Simulation summary

formula  symmetry  system  theory  remark  result
trigonal TaW3S7Te  P3m1  -  HSE03  -  DOS within ~0.4 eV of EF 0.187 states/eV per atom
orthorhombic Ti10Ge3Si3  Amm2  substitutional As on the Si site (site 2 of 2), 1/6 substitution  HSE06  doubtful: it includes the strain energy of another functional's geometry  energy of substitution -0.6 eV
monoclinic BaYCuSe3(010)  P21/m  8.2 Å thick layer  r²SCAN+SOC  doubtful: it includes the strain energy of another functional's geometry  surface energy γ 0.7 J/m^2
Sr2MnPt3Si4  C222  Cu substituting for Pt (4-fold site), 1 in 9  HSE06  -  energy of substitution 1.7 eV
monoclinic Ta10BiSb  C2/m  -  HSE06  -  computed band gap Eg 0.0 eV
HfGeO4  Cmmm  -  r²SCAN  -  a 6.486 Å; b 6.623 Å; cell length c 3.044 Å
orthorhombic Co2C  Pnnm  substitutional Sn on the Co site, 1/16 substitution  r²SCAN  -  DOS within ~0.4 eV of EF 0.778 states/eV per atom
1T'-TaTe2  -  substitutional Sb on the Te site (site 3 of 3), 1/18 substitution  r²SCAN+D3(BJ)  -  DOS within ~0.4 eV of EF 0.395 states/eV per atom
tetragonal Pt9InSn2  P4/mmm  -  r²SCAN  -  a 4.021 Å; cell length c 12.06 Å
tetragonal AgCu2VSe4  P-42m  neutral Ag vacancy, supercell of 32 atoms  r²SCAN  -  average nearest-neighbor outward relaxation at the defect site -0.145 Å; largest atomic shift in the host crystal 0.149 Å
orthorhombic In4GaAl2P7  Imm2  -  DD-r²SCANH  -  computed widest gap in the density of states around EF 2.139 eV; computed energy gap between occupied and unoccupied states 2.139 eV
hexagonal ScAuSn(10-10)  P63mc  11.8 Å thick layer  HSEsol  -  computed band gap Eg 0.0 eV
tetragonal Hf4NbC2N3(110)  I4mm  9.0 Å thick layer  PBEsol  -  surface energy γ 1.7 J/m^2
tetragonal TaRh2(001)  I41/amd  6.0 Å thick layer  r²SCAN  -  DOS within ~0.2 eV of EF 0.536 states/eV per atom
Cd2HgS2Se  Imm2  (010) surface, 6.3 Å film  r²SCAN+D3(BJ)  -  EA 4.2 eV
orthorhombic InAlO3(100)  Pnma  7.9 Å thick layer  r²SCAN  -  EA 4.7 eV